Relaxed structures from a DFT study of these cases:
- a layer of atomic N on the Ru(10-11) surface; 10.6 N atoms/nm²
- subsurface interstitial N under the Ru(10-11) surface
- inward diffusion of N at the Ru(10-11) surface
- outward diffusion of N at the Ru(10-11) surface
- the transition state for diffusion of N into the Ru(10-11) surface

They can include metastable forms, forms that only their symmetry keeps from distorting, and reference structures, such as a clean host or a free molecule. Many lattices were held, and may come from another functional. Learned potentials proposed many of the starting structures, and made any amorphous part.

A slab (7 N and 60 Ru atoms), relaxed in rev-vdW-DF2 with the first 20 atoms held:
67
Lattice="8.3445 0 0 -2.6488 7.9129 0 0 0 24.1" pbc="T T F"
Ru 7.756 1.501 5.5
Ru 5.557 3.083 5.5
Ru 3.358 4.666 5.5
Ru 1.16 6.248 5.5
Ru -1.039 7.831 5.5
Ru 4.023 0.952 5.843
Ru 1.825 2.535 5.843
Ru -0.374 4.117 5.843
Ru 5.772 5.7 5.843
Ru 3.573 7.283 5.843
Ru 5.997 1.376 7.556
Ru 3.798 2.958 7.556
Ru 1.6 4.541 7.556
Ru -0.599 6.123 7.556
Ru 5.547 7.706 7.556
Ru 2.264 0.827 7.899
Ru 0.066 2.41 7.899
Ru 6.212 3.992 7.899
Ru 4.013 5.575 7.899
Ru 1.814 7.158 7.899
Ru 4.234 1.251 9.621
Ru 2.042 2.832 9.623
Ru -0.16 4.422 9.626
Ru 5.989 6.001 9.628
Ru 3.789 7.579 9.622
Ru 0.513 0.703 9.952
Ru 6.648 2.283 9.953
Ru 4.457 3.871 9.952
Ru 2.255 5.445 9.956
Ru 0.048 7.033 9.953
Ru 2.012 7.431 11.64
Ru 2.471 1.114 11.669
Ru 0.279 2.699 11.665
Ru 6.422 4.291 11.677
Ru 4.222 5.859 11.658
Ru 7.098 0.582 12.022
Ru 4.89 2.152 12.031
Ru 2.703 3.738 12.039
Ru 0.511 5.335 12.041
Ru -1.701 6.927 12.054
Ru 6.868 2.618 13.708
Ru 0.69 1.004 13.793
Ru 4.675 4.131 13.76
Ru 2.471 5.733 13.777
Ru 0.273 7.324 13.781
Ru 5.357 0.473 13.922
Ru 0.909 3.611 13.993
Ru 4.897 6.731 14.013
Ru 3.089 2.037 14.07
Ru -1.286 5.189 14.111
N 5.323 0.626 15.831
Ru 0.752 5.625 15.825
Ru 7.326 0.829 15.91
Ru 5.033 2.567 15.911
Ru 2.913 4.054 15.863
Ru -1.483 7.258 15.869
Ru -0.727 3.533 16.103
Ru 5.352 5.216 16.13
Ru 1.482 1.939 16.215
Ru 3.492 0.177 16.423
Ru 3.123 6.67 16.442
N 1.125 3.781 16.789
N 5.076 7 16.896
N 6.67 2.279 17.105
N 4.367 3.912 17.148
N 1.838 0.496 17.369
N 1.485 6.504 17.423

A slab (7 N and 60 Ru atoms), relaxed in rev-vdW-DF2 with the first 20 atoms held:
67
Lattice="8.3445 0 0 -2.6488 7.9129 0 0 0 24.1" pbc="T T F"
Ru 7.756 1.501 5.5
Ru 5.557 3.083 5.5
Ru 3.358 4.666 5.5
Ru 1.16 6.248 5.5
Ru -1.039 7.831 5.5
Ru 4.023 0.952 5.843
Ru 1.825 2.535 5.843
Ru -0.374 4.117 5.843
Ru 5.772 5.7 5.843
Ru 3.573 7.283 5.843
Ru 5.997 1.376 7.556
Ru 3.798 2.958 7.556
Ru 1.6 4.541 7.556
Ru -0.599 6.123 7.556
Ru 5.547 7.706 7.556
Ru 2.264 0.827 7.899
Ru 0.066 2.41 7.899
Ru 6.212 3.992 7.899
Ru 4.013 5.575 7.899
Ru 1.814 7.158 7.899
Ru 4.24 1.251 9.626
Ru 2.039 2.835 9.622
Ru -0.16 4.419 9.618
Ru 5.99 5.998 9.617
Ru 3.79 7.583 9.626
Ru 0.511 0.704 9.956
Ru 6.649 2.283 9.952
Ru 4.452 3.863 9.952
Ru 2.257 5.455 9.957
Ru 0.061 7.04 9.963
Ru 2.478 1.122 11.671
Ru 0.266 2.699 11.655
Ru 6.423 4.279 11.666
Ru 4.227 5.863 11.665
Ru 2.027 7.443 11.671
Ru 7.081 0.586 12.044
Ru 4.888 2.15 12.035
Ru 2.698 3.738 12.031
Ru 0.503 5.321 12.018
Ru -1.704 6.921 12.021
Ru 0.715 0.992 13.749
Ru 4.67 4.158 13.72
Ru 0.255 7.334 13.737
Ru 6.815 2.588 13.779
Ru 2.491 5.725 13.751
Ru 0.896 3.595 13.972
Ru 4.879 6.753 14.008
Ru 5.338 0.43 14.065
Ru 3.117 2.041 14.065
Ru -1.288 5.184 14.057
Ru 0.777 5.675 15.737
Ru -1.483 7.199 15.752
Ru 7.353 0.9 15.852
Ru 2.967 4.002 15.878
Ru 5.211 2.347 16.041
Ru -0.691 3.62 16.074
Ru 5.341 5.192 16.103
Ru 1.477 1.906 16.156
Ru 3.536 0.298 16.286
Ru 3.108 6.818 16.298
N 1.188 3.783 16.699
N 5.034 6.998 16.783
N 4.415 3.819 17.068
N 1.853 0.418 17.249
N 5.127 0.743 17.155
N 6.937 2.308 17.153
N 1.442 6.516 17.297

A slab (7 N and 60 Ru atoms), relaxed in rev-vdW-DF2 with the first 20 atoms held:
67
Lattice="8.3445 0 0 -2.6488 7.9129 0 0 0 24.1" pbc="T T F"
Ru 7.756 1.501 5.5
Ru 5.557 3.083 5.5
Ru 3.358 4.666 5.5
Ru 1.16 6.248 5.5
Ru -1.039 7.831 5.5
Ru 4.023 0.952 5.843
Ru 1.825 2.535 5.843
Ru -0.374 4.117 5.843
Ru 5.772 5.7 5.843
Ru 3.573 7.283 5.843
Ru 5.997 1.376 7.556
Ru 3.798 2.958 7.556
Ru 1.6 4.541 7.556
Ru -0.599 6.123 7.556
Ru 5.547 7.706 7.556
Ru 2.264 0.827 7.899
Ru 0.066 2.41 7.899
Ru 6.212 3.992 7.899
Ru 4.013 5.575 7.899
Ru 1.814 7.158 7.899
Ru 4.234 1.245 9.587
Ru 2.034 2.821 9.636
Ru -0.161 4.423 9.631
Ru 5.993 5.999 9.631
Ru 3.778 7.572 9.635
Ru 0.486 0.696 9.953
Ru 6.644 2.293 9.973
Ru 4.463 3.864 9.972
Ru 2.254 5.43 9.952
Ru 0.05 7.025 9.956
Ru 2.412 1.155 11.637
Ru 2.078 7.401 11.636
Ru 0.285 2.697 11.674
Ru 6.437 4.305 11.698
Ru 4.216 5.874 11.673
Ru 7.126 0.576 12.039
Ru 4.932 2.215 11.96
Ru 2.68 3.776 12.039
Ru 0.508 5.318 12.053
Ru -1.715 6.918 12.053
N 3.932 0.824 12.998
Ru 0.66 0.998 13.82
Ru 6.854 2.588 13.796
Ru 4.677 4.155 13.795
Ru 2.485 5.691 13.821
Ru 0.215 7.254 13.881
Ru 0.893 3.596 14.016
Ru 4.875 6.736 14.016
Ru -1.292 5.16 14.125
Ru 5.446 0.376 14.176
Ru 3.025 2.119 14.174
Ru 5.136 2.495 15.912
Ru 0.752 5.69 15.879
Ru -1.436 7.265 15.88
Ru 7.29 0.891 15.974
Ru 2.927 4.031 15.972
Ru -0.728 3.583 16.148
Ru 5.377 5.192 16.146
Ru 1.471 1.941 16.235
Ru 3.122 6.758 16.237
Ru 3.564 0.312 16.347
N 1.135 3.801 16.826
N 4.996 7.031 16.82
N 6.668 2.235 17.144
N 4.4 3.865 17.142
N 1.906 0.482 17.362
N 1.601 6.707 17.364

A slab (7 N and 60 Ru atoms), relaxed in rev-vdW-DF2 with the first 20 atoms held:
67
Lattice="8.3445 0 0 -2.6488 7.9129 0 0 0 24.1" pbc="T T F"
Ru 7.756 1.501 5.5
Ru 5.557 3.083 5.5
Ru 3.358 4.666 5.5
Ru 1.16 6.248 5.5
Ru -1.039 7.831 5.5
Ru 4.023 0.952 5.843
Ru 1.825 2.535 5.843
Ru -0.374 4.117 5.843
Ru 5.772 5.7 5.843
Ru 3.573 7.283 5.843
Ru 5.997 1.376 7.556
Ru 3.798 2.958 7.556
Ru 1.6 4.541 7.556
Ru -0.599 6.123 7.556
Ru 5.547 7.706 7.556
Ru 2.264 0.827 7.899
Ru 0.066 2.41 7.899
Ru 6.212 3.992 7.899
Ru 4.013 5.575 7.899
Ru 1.814 7.158 7.899
Ru 4.235 1.246 9.619
Ru 2.038 2.833 9.618
Ru -0.159 4.419 9.625
Ru 5.989 6 9.625
Ru 3.788 7.58 9.618
Ru 0.506 0.698 9.957
Ru 6.65 2.286 9.953
Ru 4.454 3.866 9.953
Ru 2.25 5.449 9.957
Ru 0.059 7.037 9.968
Ru 2.468 1.116 11.676
Ru 0.267 2.696 11.666
Ru 6.431 4.297 11.658
Ru 4.221 5.857 11.665
Ru 2.024 7.441 11.676
Ru 7.093 0.558 12.015
Ru 4.885 2.149 11.985
Ru 2.676 3.738 12.016
Ru 0.506 5.331 12.04
Ru -1.701 6.92 12.04
Ru 6.897 2.567 13.725
Ru 4.643 4.189 13.725
Ru 0.692 1.001 13.77
Ru 2.478 5.722 13.769
Ru 0.255 7.309 13.763
Ru 0.912 3.6 14.013
Ru 4.873 6.754 14.012
Ru 5.362 0.448 14.059
Ru 3.121 2.06 14.059
Ru -1.279 5.179 14.115
N 5.052 2.382 14.606
Ru 0.744 5.628 15.804
Ru -1.495 7.239 15.805
Ru 7.329 0.871 15.93
Ru 2.898 4.062 15.929
Ru -0.741 3.533 16.146
Ru 5.335 5.166 16.146
Ru 3.53 0.266 16.241
Ru 1.467 1.947 16.221
Ru 3.127 6.756 16.218
Ru 5.076 2.414 16.513
N 1.106 3.764 16.853
N 4.967 6.991 16.851
N 1.885 0.45 17.279
N 6.813 2.141 17.276
N 4.265 3.974 17.275
N 1.577 6.676 17.279
